Simulation summary

AlZnNi3Y (space group P2/m, No. 10) was studied in LDA (remark: doubtful: it includes the strain energy of another functional's geometry), where its heat of formation equals -0.5 eV atom⁻¹.
cadmium germanium nitride (space group R3m, No. 160) was studied in LDA (remark: doubtful: it includes the strain energy of another functional's geometry), where its heat of formation equals -0.1 eV atom⁻¹.
GaIn4As4Sb (space group I-4m2, No. 119) was studied in HSE06, where its heat of formation equals -0.3 eV atom⁻¹.
Within r2SCAN+D3(BJ), TaWSe3S (space group Pm) is found to have a heat of formation of -0.8 eV atom⁻¹.